Formula & Space group & Case & Method & Remark & Calculated band gap Eg [eV] & experiment \\
\hline
Mg4VO5 & I4/m & (001) surface, 4.2 Å film & HSE06 & not the ground state & 1.46 & - \\
PdPtNi4B2 & Amm2 & - & HSE06 & doubtful: it relaxed to a cell whose proportions differ from the given one's by over 8% & 0.00 & - \\
Ga2Al3O8 (100) & C2/m, monoclinic & d_slab = 9.0 Å & HSE06 & - & 0.00 & - \\
Cd2HgSe2Te & Cm & (010) surface, 4.4 Å film & HISS & - & 2.76 & - \\
Mn5Fe & - & (010) film, about 11 Å thick, with Cr for the outermost Mn & PBEsol+DMFT & - & 0.00 & - \\
cementite (triiron carbide) & Pnma, orthorhombic & - & PBEsol+DMFT & - & 0.00 & band gap = 0 eV (a metal, no gap) \\
CaBi2O4 & C2/m & (001) surface, 12.2 Å film & HSE06 & - & 3.24 & - \\
ordered Cd0.6Hg0.4S0.2Te0.8 (11-20) & R3m, rhombohedral & d_slab = 6.8 Å & EV93 & - & 1.42 & - \\
Mg2Eu & - & thin (10-10)-oriented layer, approximately 11 Å thick, with Y on the outermost Eu sites & HSE06 & - & 0.00 & - \\
HfNbTi2O8 (100) & Cmmm, orthorhombic & d_slab = 9.9 Å & HISS & - & 0.00 & - \\
TaFeB4 & P6/mmm & (11-20) surface, 7.7 Å film & HSE06 & - & 0.00 & - \\
Ru2CoNi2Al3 (11-20) & R3m, rhombohedral & d_slab = 8.2 Å & HSE06 & - & 0.00 & - \\
KIrSe2 (11-20) & R-3m, rhombohedral & d_slab = 11.6 Å & LDA & - & 0.22 & - \\
BeGeAs2 & I-42d, tetragonal & - & LDA & - & 0.58 & - \\
ordered Mg0.25Cd0.25Zn0.5Se0.5S0.5 & Cm, monoclinic & - & GW (G0W0 from PBEsol) & - & 2.24 & - \\
Fe2PdNi (100) & I4/mmm, tetragonal & d_slab = 7.2 Å & PBEsol & - & 0.00 & - \\
Rb3K3Cd6As4P2 & C2/m, monoclinic & - & HSE06 & - & 0.63 & - \\
CaIrCoSi2 (100) & I-4m2, tetragonal & d_slab = 7.9 Å & HSEsol & - & 0.00 & - \\
Ca2YZn3 & - & (110) film, about 8 Å thick & HSE06 & - & 0.00 & - \\
AgP2F12 & P-1, triclinic & - & HSE06+D3(BJ) & - & 0.00 & - \\
HfGe2 & Cmcm & (100) surface, 5.7 Å film & HSE06 & - & 0.00 & bulk HfGe2 (Cmcm): band gap = 0 eV (a metal, no gap) \\
ordered CdS0.5Te0.5 (100) & Pmn21, orthorhombic & d_slab = 8.7 Å & HSEsol & - & 2.32 & - \\
TiPd & - & thin (010)-oriented layer, around 11 Å in thickness, indices relative to the ordered structure's axes & HISS & - & 0.00 & - \\
Mg3YCu3 & P63/m, hexagonal & - & HSE06 & - & 0.00 & - \\
Rh2Ag3AuZn6 & I4mm, tetragonal & - & HSE03 & - & 0.00 & - \\
MgCuP (10-10) & P63mc, hexagonal & d_slab = 10.2 Å & r2SCAN & doubtful: the cells may differ in a second way, such as a distortion that only some of them made, so their differences needn't come from the stated change & 0.00 & - \\
BaSrPtGe & R3m & - & mBEEF & - & 0.00 & - \\
IrSiTe (010) & P21/c, monoclinic & d_slab = 12.5 Å & HSE06 & - & 0.62 & - \\
rock-salt BaO & Fm-3m & - & HSE06+D3 & - & 3.28 & band gap = 3.8 eV (cubic, 300 K) \\
MgBeSe2 (11-20) & P3m1, trigonal & d_slab = 11.6 Å & r2SCAN & - & 3.62 & - \\
CaP (calcium monophosphide) & P-62m, hexagonal & - & HSE06 & - & 1.06 & - \\
ZrTaC & P2/m, monoclinic & - & mBEEF & - & 0.00 & - \\